{"formula": "MgCrN2", "sg": "P63/mmc", "xc": "DFT (r2SCAN)", "Bader volume averaged over Mg sites [Å^3]": 4.3, "Bader volume averaged over Cr sites [Å^3]": 7.4, "Bader volume averaged over N sites [Å^3]": 11.5}
{"formula": "Ru2Sb3P", "sg": "Pm", "xc": "hybrid DFT (HSE06)", "calculated band gap Eg [eV]": 0.36}